Simulation summary

gaseous Zr(NEtMe)⁺, triplet, rearranged, cation of: (ethylmethylamido)zirconium | ωB97M-V//ωB97X-D3(BJ) (remark: the singlet is spin-contaminated, so the true gap is probably about twice this) | singlet–triplet electronic energy gap (E_S − E_T) 0.16 eV
gaseous TiCp2Cl⁻, triplet, anion of: chlorobis(cyclopentadienyl)titanium | r2SCAN-D4//ωB97X-D3(BJ) (remark: the singlet is spin-contaminated, so the true gap may differ much) | singlet–triplet electronic energy gap (E_S − E_T) 0.16 eV
gaseous RhF(NH2)⁺, triplet, cation of: amidofluororhodium | PBE0-D3(BJ)//ωB97X-D3(BJ) (remark: the singlet is spin-contaminated, so the true gap may differ much; a ground state's spin is unsure) | singlet–triplet electronic energy gap (E_S − E_T) 0.08 eV
gaseous V(OMe)2⁻, triplet, anion of: dimethoxovanadium | r2SCAN-D4//ωB97X-D3(BJ) (remark: the singlet is spin-contaminated, so the true gap is probably about twice this) | singlet–triplet electronic energy gap (E_S − E_T) 0.22 eV
gaseous ZrI2, name: zirconium diiodide | B2GP-PLYP-D3(BJ)//ωB97X-D3(BJ) (remark: the singlet is spin-contaminated, so the true gap is probably about twice this) | singlet–triplet electronic energy gap (E_S − E_T) 0.15 eV
gaseous TiCp(NMe2), name: (cyclopentadienyl)(dimethylamido)titanium | PBE0-D3(BJ)//ωB97X-D3(BJ) (remark: the singlet is spin-contaminated, so the true gap is probably about twice this) | singlet–triplet electronic energy gap (E_S − E_T) 0.31 eV
gaseous ZrH⁻, triplet, anion of: zirconium monohydride | ωB97M-V//ωB97X-D3(BJ) (remark: the singlet is spin-contaminated, so the true gap is probably about twice this) | singlet–triplet electronic energy gap (E_S − E_T) 0.29 eV
gaseous BH(PH3), name: hydrido(phosphine)boron | ωB97M-V//ωB97X-D3(BJ) | singlet–triplet electronic energy gap (E_S − E_T) 0.25 eV
gaseous MoMeCl4⁻, triplet, anion of: tetrachloro(methyl)molybdenum | ωB97M-V//ωB97X-D3(BJ) (remark: the singlet is spin-contaminated, so the true gap is probably about twice this) | singlet–triplet electronic energy gap (E_S − E_T) 0.36 eV
gaseous Fe(CO)3(SMe2), name: tricarbonyl(dimethyl sulfide)iron | ωB97M-V//ωB97X-D3(BJ) (remark: a ground state's spin is unsure) | singlet–triplet electronic energy gap (E_S − E_T) 0.40 eV
gaseous Mo(O)Et⁻, triplet, anion of: ethyloxomolybdenum | r2SCAN-D4//ωB97X-D3(BJ) (remark: the singlet is spin-contaminated, so the true gap is probably about twice this; a ground state's spin is unsure) | singlet–triplet electronic energy gap (E_S − E_T) 0.11 eV
gaseous SO, name: sulfur monoxide | ωB97M-V//ωB97X-D3(BJ) (remark: the singlet is spin-contaminated, so the true gap is probably about twice this) | singlet–triplet electronic energy gap (E_S − E_T) 0.36 eV
gaseous MoClBr2⁺, triplet, cation of: dibromochloromolybdenum | r2SCAN-D4//ωB97X-D3(BJ) (remark: the singlet is spin-contaminated, so the true gap is probably about twice this) | singlet–triplet electronic energy gap (E_S − E_T) 0.21 eV
gaseous PdOBr⁺, triplet, cation of: bromooxopalladium | B2GP-PLYP-D3(BJ)//ωB97X-D3(BJ) (remark: the singlet is spin-contaminated, so the true gap may differ much; a ground state's spin is unsure) | singlet–triplet electronic energy gap (E_S − E_T) 0.33 eV
gaseous MoF2(OH)⁻, triplet, anion of: difluoro(hydroxo)molybdenum | r2SCAN-D4//ωB97X-D3(BJ) (remark: the singlet is spin-contaminated, so the true gap is probably about twice this; a ground state's spin is unsure) | singlet–triplet electronic energy gap (E_S − E_T) 0.36 eV
gaseous RhF2⁺, triplet, cation of: rhodium difluoride | ωB97M-V//ωB97X-D3(BJ) (remark: the singlet is spin-contaminated, so the true gap is probably about twice this) | singlet–triplet electronic energy gap (E_S − E_T) 0.35 eV